1. Se2 V1 (P-3m1), 2D sheet, 2-layer-thick film: PBE+D3(BJ) (remark: not the ground state) mean NN distance 2.473 Å, thickness between the outermost atoms 9.180 Å, average layer spacing d_avg 6.002 Å